crystal  case  functional  remark  result
GaN (gallium nitride)  Ge_Ga-Mn_Ga complex, energetically preferred configuration in each charge state  DD-r²SCAN  the pair may not be bound; not checked against measurements  lowest principal value of the elastic dipole (positive if it expands the crystal) (charge +2, Fermi level at the valence band top) -6.8 eV; middle principal value of the elastic dipole (positive if it expands the crystal) (charge +2, Fermi level at the valence band top) -0.1 eV; highest principal value of the elastic dipole (positive if it expands the crystal) (charge +2, Fermi level at the valence band top) 6.5 eV
hydroxyl-covered (0001) face of alpha-Al₂O₃ bearing 15.3 bridged OH groups per square nanometre  surface O atom (bonded to H and 2 Al, and to Mg of the adsorbate; 0.1 Å above the adsorbate-free surface's top heavy atom) beside the adsorbed product of the step O-H* + O-Mg(C5H5)* → (O)2Mg* + CpH (earlier: MgCp2 binds at O-H and loses Cp as CpH), 0.73 nm⁻² coverage  r²SCAN+rVV10  the product may have lower forms  bond length O-H 0.97 Å; shortest bond length O-Al 1.85 Å; longest bond length O-Al 2.07 Å; bond length O-Mg (to the adsorbate) 1.89 Å
amorphous In-Ga-Zn oxide (In:Ga:Zn = 2:3:1)  O atom (bonded to 2 Ga and 1 Zn at 1.80 to 1.97 Å), defect-free, quenched sample 6  r2SCAN meta-GGA  such values missed their lab check; a learned potential made the glass  quadrupole coupling C_Q of ¹⁷O 5.46 MHz; field-gradient asymmetry η 0.20
amorphous In-Ga-O with In:Ga = 2:1  O atom (bonded to 2 In and 1 Ga at 1.76 to 2.16 Å), defect-free, melt-quenched sample 7  r2SCAN meta-GGA  such values missed their lab check; a learned potential made the glass; the sign means little, as η is near 1  quadrupole coupling C_Q of ¹⁷O 5.62 MHz; field-gradient asymmetry η 0.91
bond cleavage in TaH₃* yielding TaH₂* + H* on ε-TaN(101̄1) terminated by N atoms  -  r²SCAN+rVV10//rev-vdW-DF2  this method puts whole depositions too far uphill  reaction energy (each species adsorbed separately) -0.23 eV
the reaction CH3CH* → CH2CH* + H* on Al-terminated Ni2Al3(10-11)  -  RPBE//rev-vdW-DF2  -  activation barrier from the adsorbed reactant 1.19 eV
MgO (magnesium oxide)  B_Mg-v_O complex, charge +2, spin 1/2, about Cs symmetry, nucleus: O with 6 Mg at 2.08 to 2.13 Å, 3.67 Å from the atom with the most spin  r²SCAN on HSE06 geometries  in a test radical the isotropic part was over 25% off the all-electron value  isotropic ¹⁷O hyperfine coupling a -15.2 MHz; axial ¹⁷O hyperfine coupling b (A∥ = a + 2b) -2.93 MHz
Y/V co-doped orthorhombic Pbcn HfO₂ with 6.25% Y and 6.25% V on the cation sites  zero stress, one Hf₂₈Y₂V₂O₆₄ special quasirandom structure (SQS)  r²SCAN+rVV10  -  effective coordination number of Y 5.8; mean bond length of Y 2.220 Å; effective coordination number of Hf 5.7; mean bond length of Hf 2.075 Å; effective coordination number of V 4.7; mean bond length of V 1.835 Å